Calculated properties

With PET-OMat-S (machine-learned potential), we obtain for Li3Cu2SbO6 (C2/m) a bulk modulus K of 89 GPa. Calculations on LiAg2Sn (Pm-3m) with MACE-MPA-0 (machine-learned potential) yield a bulk modulus K of 55 GPa. Calculations on F<sub>6</sub>Li<sub>2</sub>Mn (P4<sub>2</sub>/mnm, no. 136) with PET-OMat-S+D3(BJ) (machine-learned potential) yield a bulk modulus K of 56 GPa. Calculations on AsO<sub>4</sub>Sc (I-4, no. 82) with SevenNet-l3i5 (machine-learned potential) yield a bulk modulus K of 20 GPa. With PET-MAD-S 1.6 (machine-learned potential), we obtain for Ga4AlAsSb4 (Cm) a bulk modulus K of 52 GPa. With LDA, we obtain for HgZnS2 (P63mc) a bulk modulus K of 73 GPa. Calculations on As<sub>5</sub>Ga<sub>5</sub>InP (Cm, no. 8) with GFN1-xTB (tight binding) yield a bulk modulus K of 61 GPa. With PET-MAD-S 1.6 (machine-learned potential), we obtain for Mg<sub>2</sub>STe<sub>4</sub>Zn<sub>3</sub> (Cm, no. 8) a bulk modulus K of 45 GPa. Calculations on GeSi3 (P3m1) with PBEsol yield a bulk modulus K of 88 GPa. With CHGNet 0.3.0 (machine-learned potential), we obtain for CoMgO<sub>2</sub> (P3m1, no. 156) (remark: not the ground state) a bulk modulus K of 92 GPa. With r²SCAN, we obtain for stannite-type Cu<sub>2</sub>GeS<sub>4</sub>Zn a bulk modulus K of 83 GPa. Calculations on Pb2ZrHfO6 (R3m) with MACE-MPA-0 (machine-learned potential) yield a bulk modulus K of 126 GPa.